Simulation summary

silicon, Nᵢ–Oᵢ complex, charge 0, spin 1/2, about Cs symmetry, nucleus: Si with 4 Si at 2.36 to 2.43 Å, 5.63 Å from the atom with the most spin by PBEsol on HSE06 geometries (remark: this charge is never the stable one; the isotropic part lacks core polarization) → isotropic hyperfine constant a(²⁹Si) -78.4 MHz, ²⁹Si anisotropic hyperfine parameter b (with A∥ = a + 2b) -4.97 MHz